Computed values

crystal & system & theory & remark & initial-state In 1s binding-energy shift (relative to its element's mean in the defect-free film) [eV] & initial-state In 1s binding-energy shift (relative to the same atom without the defect) [eV] \\
\hline
a-InGaZnO$_{4}$ obtained at a quenching rate of 270 K ps⁻¹ & In atom (with a share of the trapped electrons; neighbours O at 2.10, 2.19 and 2.23 Å; nearest metal Zn at 2.65 Å; 2.6 Å from the defect) at interstitial H (charge -1; as a hydroxyl; nearest metals Ga at 2.4 Å, In at 2.6 Å, In at 2.6 Å, Zn at 3.0 Å and Ga at 3.2 Å) & r2SCAN & not checked against measurements; a learned potential made the glass; it may ionize in a larger cell; metals trap two of the electrons, and in HSE06 such forms are almost never as stable as charge +1; includes a lasting rearrangement of the glass; without the cell's charged background, about 0.2 eV higher per unit of positive charge; with the core hole its sign may differ & 0.14 & 0.24 \\